DFT results

[r2SCAN+rVV10] α-cristobalite SiO2(101) with 4.9 single silanols per nm², etch step (*O)3Si(OH) + HF(g) → (*O)3SiF + H2O(g) (HF replacing OH, with a neighbouring group of the surface as the proton's relay), 1.63 nm² cell: lower bound on ν‡, the imaginary frequency at the saddle point = 231 cm^-1
[r2SCAN+rVV10] slab of Si(110) whose top-layer atoms are each capped with one H, etch step (*Si)(*SiH)2SiH + CF2(g) → (*SiH)2SiH-CF2-*Si (CF2 inserting into the Si-Si back bond), 1.25 nm² surface cell (remark: so low a frequency is only rough): ν_imag(TS) (lower bound) = 105 cm^-1
[r2SCAN+rVV10] NH2/NH-terminated β-Si3N4(10-10) (4.5 NH2/nm², 4.5 NH/nm²), etch step (*N)3Si(NH2) + HF(g) + HF(g) → (*N)2SiF(NH2) + *NH + HF(g) (HF breaking the Si-N back bond, with a second HF as the proton's relay), 1.32 nm² surface cell (remark: the saddle covers only a later part of the step; so low a frequency is only rough): ν_imag(TS) (lower bound) = 193 cm^-1